Calculated properties

Formula  Space group  System  Functional  Remark  Result
Sb on Si's site near the interface of pseudomorphic Si0.75Ge0.25 on Si(001)  -  d = 2.1 Å from interface 1 into Si₀.₇₅Ge₀.₂₅, NN: 4 Si  HSE  one site in one model  total spin moment in charge state +1 0.00 μB; nearest-neighbor distance of the Sb atom, to Si, charge state +1 2.555 Å; intrinsic atomic orbital charge, Sb atom, q = +1 0.30 e
the aqueous cleavage of the Si-O bond of Si(CH3)F2-OSiH3 (a cluster model of a low-k organosilicate) by F⁻  -  3 further explicit waters, etchant at 1 mol/L, associative path  DLPNO-CCSD(T)/CBS//B3LYP-D4 plus ωB97M-V/SMD solvation  this method missed its lab check; no saddle was found, so a constrained structure stands in for it  G(TS2) − G(separated reactants) for the Si–O bond-breaking step at 25 °C 76.8 kJ mol⁻¹
the reaction HCOOH* → HCO* + OH* on Ru(0001) precovered with 2.9 PF3 per nm²  -  1.02 nm² cell  rev-vdW-DF2  -  C-O separation at the saddle point for the dissociating bond 1.99 Å; transition-state imaginary-mode wavenumber with immobile slab atoms, sign dropped 267 cm⁻¹; transition-state net Bader charge of the adsorbate -0.69 e; change in forward activation energy on including zero-point energy -0.07 eV
Rh₂Si  Pnma  Co₂Si prototype, b < a < c setting, [010] tensile loading, other stresses relaxed to zero  r²SCAN  -  stiffness of the softest long-wavelength acoustic mode at a tensile strain of 10% 34.5 GPa
(101) surface of α-cristobalite SiO₂ with 4.9 Q³ silanols/nm²  -  band of the symmetric Si-C stretch of CH3 bonded to Si (mixed with the Si-O stretch of O bonded to C and Si; motion of the slab's own bonds; one mode per cell) at the reacting site after the step O-H* + SiMe3(OMe) → O-SiMe2(OMe)* + CH4, supercell cross-section 1.6 nm²  rev-vdW-DF2  such values missed their lab check in r2SCAN+rVV10; the product may have lower forms; less sure, as it couples to atoms that were held  harmonic frequency 575 cm⁻¹
extra Au atom in fluorosilicate glass (SiOF) with 7% F  -  mean over the most stable site of each cell  r2SCAN+rVV10 on r2SCAN geometries  not checked against measurements; the glass is a bond-switching model; charge or spin leaves the guest in some cells; an electronic state is unsure; inside a band  (3+/2+) defect level above the top of the valence band -1.68 eV
gas-phase protolysis MoH2(EtCp)2 + HI → MoH2(EtCp)I + EtCpH  -  EtCpH: 1-ethylcyclopentadiene  ωB97X-D3(BJ)  -  change in entropy from reactants to products at 298 K and 1 bar 63.9 J/(mol K); ΣZPE(products) − ΣZPE(reactants) 6.2 kJ mol⁻¹
bare W₂N(001) crystallizing in the tetragonal β-Mo₂N type  -  ordered monolayer of the carboxylic acid C19H38O2 (R-COOH → RCOO* + ½ H2, R = octadecyl), coverage 5.46 molecules nm⁻², 1 per surface cell  rev-vdW-DF2  not checked against measurements  work function Φ of the uncoated substrate 4.23 eV
an extra Fe atom in amorphous Si3N4  -  charge +3, Fermi level at mid-gap, mean over cells' lowest sites  r2SCAN+rVV10 on r2SCAN geometries  not checked against measurements; a learned potential made the glass; charge or spin leaves the guest in some cells; the guest binds to a flaw of the glass in some cells  incorporation energy with respect to bulk Fe 4.01 eV; solution energy relative to a free Fe atom -0.87 eV
amorphous Ga2O3  -  O atom (neighbours Ga at 1.84 Å (which has 4 O), Ga at 1.86 Å (4 O), Ga at 1.98 Å (3 O); 2.16 Å from the defect) at an O vacancy (charge 0; the missing O was bonded to 3 Ga; nearest metals Ga at 1.4 Å, Ga at 1.6 Å, Ga at 2.3 Å, Ga at 3.1 Å and Ga at 3.6 Å), 1 eV broadening, energy scale calibrated to ZnO's measured peak  r2SCAN with a full core hole  not checked against measurements; a learned potential made the glass  O K-edge absorption cross section at the 1st of 3 peaks 1.42 Mb; O K-edge XANES peak height (absolute cross section, 2nd of 3 peaks) 0.80 Mb; O K-edge XANES peak cross-section (peak 3 of 3) 0.39 Mb
amorphous In-Ga-Zn oxide (In:Ga:Zn = 3:2:1)  -  In atom (bonded to 6 O at 2.12 to 2.49 Å) (the higher in coupling of 2 such), defect-free, quenched sample 3  r²SCAN  such values missed their lab check, which had only other elements; a learned potential made the glass; the sign means little, as η is near 1  ¹¹⁵In quadrupolar coupling constant C_Q 221 MHz; electric field gradient asymmetry parameter 0.92
rutile SnO₂  -  substitutional Hg on the Sn site, charge +1, spin 1/2, about C2h symmetry, nucleus: Sn with 6 O at 2.04 to 2.13 Å, 3.88 Å from the atom with the most spin, mean of 2 alike  DD-PBE0 on HSE06 geometries  the isotropic part lacks core polarization  ¹¹⁹Sn isotropic hyperfine parameter 27.2 MHz; anisotropic part (A∥ − a)/2 of the ¹¹⁹Sn hyperfine interaction -0.62 MHz
amorphous In-Zn oxide (In:Zn = 1:3)  -  O atom (neighbours Zn at 1.92 Å (which has 4 O), Zn at 1.94 Å (5 O), In at 2.12 Å (5 O), In at 2.23 Å (6 O)), defect-free, quenched sample 7, 1 eV broadening, energy scale calibrated to ZnO's measured peak  LAK with a full core hole on r2SCAN geometries  such values missed their lab check; a learned potential made the glass  O K-edge absorption onset at a cross section of 0.25 Mb 532.06 eV; spectral centroid Ec of the oxygen K-edge absorption in the range 528 to 548 eV 538.68 eV; O K-edge XAS peak position (1st of 2 peaks) 534.6 eV; O K-edge absorption peak energy (2nd of 2 peaks) 537.7 eV
bare rutile-phase TiO₂(110) slab  -  etch step *OH + *OH → *O + H2O(g) (H2O forming from OH and a neighbouring OH; once the site has reacted with 2 HCl), 1.15 nm^2 surface supercell  rev-vdW-DF2//r2SCAN+rVV10  not checked against measurements; sensitive to the slab's thickness; the initial surface may have a lower form  reaction energy to the separated products 1.90 eV; reaction energy to the adsorbed products, before desorption 0.41 eV
amorphous Ga-Zn-O with Ga:Zn = 2:1  -  O atom (of a hydroxyl; neighbours Ga at 1.88 Å (which has 5 O), Zn at 2.01 Å (5 O); H at 0.972 Å; 0.97 Å from the defect) at interstitial H (charge -1; as a hydroxyl; nearest metals Ga at 2.4 Å, Zn at 2.5 Å, Zn at 2.7 Å, Ga at 3.2 Å and Ga at 3.2 Å)  r2SCAN ΔSCF  a learned potential made the glass; metals trap two of the electrons; without the cell's charged background, about 0.2 eV higher per unit of positive charge  O 1s chemical shift in binding energy, referenced to the average of all O sites in the defect-free film 1.20 eV
amorphous In-Ga-O with In:Ga = 1:5  -  O atom (bonded to 1 In and 2 Ga at 1.87 to 2.10 Å), quenched sample no. 5, free of defects  r²SCAN  such values missed their lab check; a learned potential made the glass  ¹⁷O C_Q 5.06 MHz; electric field gradient asymmetry parameter 0.25
NbN  Fm-3m  strained along the (110) plane normal, no lateral cell relaxation  GGA-PBEsol  in r2SCAN the structure is unstable, or nearly so, even before it's strained  σ_true (tension, ε = 18%) 42.3 GPa; σ_true (tension, ε = 21%) 45.4 GPa; σ_true (tension, ε = 24%) 48.1 GPa; σ_true (tension, ε = 27%) 50.1 GPa; σ_true (tension, ε = 30%) 51.1 GPa; σ_true (tension, ε = 33%) 51.4 GPa
α-AlF3(01-12) with one added AlF3 unit  -  ligand transfer F* + AlCl(CH3)2 → Cl* + AlF(CH3)2, which hands Cl to the added Al atom (originally bonded to 5 F; already with 1 Cl in place of as many F), 1.92 nm² cell  rev-vdW-DF2//r2SCAN+rVV10  not checked against measurements  adsorption energy of the unreacted molecule (negative = exothermic) -1.91 eV; reaction energy ΔE = E(separated products) − E(separated reactants) 0.25 eV; reaction energy with products still adsorbed, relative to the separated reactants -2.17 eV; reaction energy of the product desorption step 2.42 eV
otherwise clean (10-10) surface of GaN subjected to −1.5% strain in the surface plane  -  reaction CH3* + H* → CH4(g) (recombinative desorption) at two bonded surface atoms (Ga-CH3 and N-H), periodic surface cell, 1.28 nm²  transition-state theory on r2SCAN+rVV10  this method missed its lab check on barriers  log10(k/s⁻¹) at 700 °C 1.3; log10(k/s⁻¹) at 900 °C 3.3; log10(k/s⁻¹) at 1100 °C 4.8
a-Zn₂SiO₄  -  reaction Zn-O + HF → Zn-F + H-O of one molecule with one Zn-O bond, barrier top at a typical 1.95 Å bond, attacked Zn 4-fold coordinated by O, leaving O bound to 1 Si and 2 Zn at 109° and 135° to the bond  r2SCAN+rVV10  a learned potential made the glass; other bonds change too; the attacked bond doesn't fully break; a higher saddle may lie on the way  q_Bader(attacked Zn) 1.38 e; partial charge (Bader) on the leaving O -1.46 e; partial charge (Bader) on the molecule's F -0.78 e; Bader charge q(H) of the transferred atom 0.67 e
Ti-for-Ru substitution at the Σ5 (210)[001] symmetric tilt grain boundary in RuAl of CsCl type  -  most stable site, solute coverage of 1 atom per 1.19 nm²  r²SCAN  -  closest Ti-Ru separation at the solute atom 2.47 Å; closest Ti-Al separation at the solute atom 2.61 Å; QTAIM charge of the Ti solute 1.41 e; site volume of the Ti solute from Voronoi tessellation 15.0 Å³
bixbyite In₂O₃  -  Ni interstitial, q = +2, spin state 2S = 2  r²SCAN  -  distance from Ni to each of its 2nd to 4th closest In neighbours 2.64 Å; radial force constant kr between Ni and each of the 2nd to 4th closest neighbouring In atoms 5.3 eV/Å²
reaction of TiCl₃F with HF to form TiCl₂F₂ and HCl in the gas phase  -  -  transition-state theory with Eckart tunneling on ωB97M-V//ωB97X-D3(BJ)  this method missed its lab check on rates  log₁₀[k∞(100 °C)/(cm³ molec⁻¹ s⁻¹)] -17.3; log₁₀[k∞(200 °C)/(cm³ molec⁻¹ s⁻¹)] -16.4; log₁₀[k∞(300 °C)/(cm³ molec⁻¹ s⁻¹)] -15.8; log₁₀[k∞(400 °C)/(cm³ molec⁻¹ s⁻¹)] -15.3
N(CH₃)₄⁺-assisted Ge–Si cleavage by aqueous OH⁻ in the GeH(SiH₃)₂-SiH₃ model of SiGe  -  direct mechanism with no adduct intermediate, 3 additional explicit waters, preformed etchant complex at 1 mol/L  ωB97M-V/C-PCM//B3LYP-D4  this method missed its lab check; ωB97M-V's barriers for Ge and SiGe are far above those from measured etch rates  activation free energy at 25 °C (largest rise from the reactants or any earlier minimum) 115.2 kJ mol⁻¹; log10(k_Eyring/s⁻¹) per bond at 25 °C with 1 mol/L pre-associated etchant -7.4
a regular Si-Si bond with added N near the interface of Si4O5N2 on Si(001)  -  0.1 Å into the amorphous Si4O5N2 from interface 2  TASK  one site in one model; one charge is only metastable; the defect moves or rebonds away from this site; the same calculation in HSE06 missed its lab check  trap energy ET − EV for the +1/0 transition, referenced to the Si valence band -0.08 eV
W(110), with half a layer of O in threefold hollows (2×1)  -  surface W atom (bonded to H, O and 10 W, and to Si of the adsorbate; 1.1 Å below the adsorbate-free surface's top heavy atom) beside the adsorbed product of the step SiH3(NiPr2) → SiH3* + NiPr2*, coverage 0.88 per nm²  r2SCAN on r2SCAN+rVV10 geometries  the product may have lower forms  ground-state q_Bader(W) 0.49 e; Bader charge on core-ionised W, counting the hole's positive charge -0.10 e
amorphous Ga-Zn-O with Ga:Zn = 1:5  -  O atom (bonded to 3 Zn at 1.89 to 1.92 Å), quenched sample no. 6, free of defects  r²SCAN  such values missed their lab check; a learned potential made the glass  ¹⁷O C_Q 5.34 MHz; electric field gradient asymmetry parameter 0.51
a-LaAlO₃  -  reaction La-O + CH3OH → La-OCH3 + H-O of one molecule with one La-O bond, at one 2.64 Å bond picked as typical, with the attacked La bonded to 7 O, and the leaving O to 2 Al and 1 La at angles of 92° and 113° to the bond, before the molecule comes  r2SCAN+rVV10  a learned potential made the glass  q_Bader(attacked La) 2.14 e; partial charge (Bader) on the leaving O -1.63 e
m-HfO₂  -  Sn–Cu complex (Sn_Hf–Cuᵢ), q = +1  r²SCAN  such values missed their lab check, which had only other elements  Hf 4f binding energy shift relative to defect-free bulk in the initial-state approximation (single atom 3.0 Å from the defect centre) 0.19 eV; Hf 4f binding energy shift relative to defect-free bulk in the initial-state approximation (single atom 3.1 Å from the defect centre) 0.11 eV; Hf 4f binding energy shift relative to defect-free bulk in the initial-state approximation (single atom 3.3 Å from the defect centre) 0.25 eV; Hf 4f binding energy shift relative to defect-free bulk in the initial-state approximation (single atom 3.7 Å from the defect centre) 0.29 eV
gaseous GaH3(CO)  -  name: carbonyltrihydridogallium  G0W0@ωB97X-D3(BJ)//ωB97X-D3(BJ)  -  vertical ionization energy from occupied level 1 (counted from the HOMO, degenerate levels as one) 10.9 eV
HfN(111) surface  Fm-3m  outermost N atom of a stepped slab, thickness 15.7 Å, in-plane cell 3.20 Å × 5.54 Å  r²SCAN  r2SCAN probably overstates the clean faces' magnetism  net Bader charge -1.60 e; nearest N–Hf separation 2.016 Å
Cl-terminated Ge(100)-(2×1), one Cl per dimer atom  -  etch step (*Ge)2(*GeCl)GeCl + Br(g) → (*Ge)2GeBrCl + *GeCl• (Br• breaking the Ge-Ge dimer bond), 1.28 nm^2 surface supercell  rev-vdW-DF2//r2SCAN+rVV10  not checked against measurements; without the halogen atom's spin-orbit coupling  adsorption energy of the unreacted molecule (negative = exothermic) -0.43 eV; reaction energy relative to the separated reactants -1.33 eV